Simulation summary

TiCoIrIn [F-43m] / r2SCAN with spin–orbit coupling / Co orbital moment for magnetization along the c axis 0.039 Bohr magnetons / Ir orbital moment for magnetization along the c axis 0.030 Bohr magnetons / orbital magnetic moment of cobalt with spins along the a axis 0.040 Bohr magnetons / orbital magnetic moment of iridium with spins along the a axis 0.013 Bohr magnetons
Mn2Pd3Zn [P2/m] / r2SCAN with spin–orbit coupling / orbital moment per Mn atom for M ∥ [1 0 −0.70] 0.011 Bohr magnetons / μ_orb of Mn (spins ∥ b) 0.011 Bohr magnetons
FeNi15Zn4 [P4/mmm] / r2SCAN with spin–orbit coupling / Fe orbital moment for magnetization along the c axis 0.052 Bohr magnetons / orbital magnetic moment of iron with spins along the a axis 0.048 Bohr magnetons
Fe6AlSn [P4/mmm] / r2SCAN with spin–orbit coupling / Al orbital moment for magnetization along the c axis -0.002 Bohr magnetons / Sn orbital moment for magnetization along the c axis 0.005 Bohr magnetons / orbital magnetic moment of aluminum with spins along the a axis -0.003 Bohr magnetons
Co3Ga [P63/mmc] / r2SCAN with spin–orbit coupling / Ga orbital moment for magnetization along the c axis -0.002 Bohr magnetons / orbital magnetic moment of gallium with spins along the a axis -0.001 Bohr magnetons
Cr3NbS8 [R-3m] / r2SCAN with spin–orbit coupling / Cr orbital moment for magnetization along the c axis -0.018 Bohr magnetons / orbital magnetic moment of chromium with spins along the a axis -0.021 Bohr magnetons
Cr4RhPd [F-43m] / r2SCAN with spin–orbit coupling / orbital magnetic moment of chromium with spins along the a axis 0.002 Bohr magnetons / Cr orbital moment for magnetization along the c axis 0.005 Bohr magnetons
MoCr3Rh4 [I4/mmm] / r2SCAN with spin–orbit coupling / Mo orbital moment for magnetization along the c axis -0.019 Bohr magnetons
K2MoF6 [P-3m1] / r2SCAN with spin–orbit coupling / Mo orbital moment for magnetization along the c axis -0.058 Bohr magnetons / F orbital moment for magnetization along the c axis 0.002 Bohr magnetons / orbital magnetic moment of molybdenum with spins along the a axis -0.147 Bohr magnetons / orbital magnetic moment of fluorine with spins along the a axis -0.002 Bohr magnetons
SrMnO2Cl [Cmcm] / r2SCAN with spin–orbit coupling / orbital magnetic moment of manganese with spins along the a axis -0.001 Bohr magnetons
VFeCo [I4mm] / r2SCAN with spin–orbit coupling / Fe orbital moment for magnetization along the c axis 0.048 Bohr magnetons / orbital magnetic moment of iron with spins along the a axis 0.049 Bohr magnetons
caesium chromium tribromide [C2/c] / r2SCAN with spin–orbit coupling / orbital moment μL of Cr with magnetisation parallel to [3 0 −1] 0.000 Bohr magnetons / orbital moment per Cr atom for M ∥ [0.27 0 1] 0.004 Bohr magnetons